Simulation summary

hfac adsorbed on Ir(211) (hfac: hexafluoroacetylacetonate) was studied in rev-vdW-DF2, where its minimum bond length from adsorbed-species oxygen to surface iridium equals 2.01 Å, its minimum bond length from adsorbed-species carbon to surface iridium equals 2.11 Å, its maximum O-C bond length within the adsorbate equals 1.36 Å, its d_max(C-C) within the adsorbate equals 1.54 Å and its maximum C-F bond length within the adsorbate equals 1.36 Å.